DFT results

GGA-PBEsol gives randomly placed interstitial F atoms in cubic Ta (tantalum) [No. 229] (3.0 per 100 lattice sites) a typical distance from F to the nearest F of 4.12 Å, a typical distance from F to the nearest Ta of 2.06 Å and a typical distance from Ta to the nearest Ta of 2.79 Å.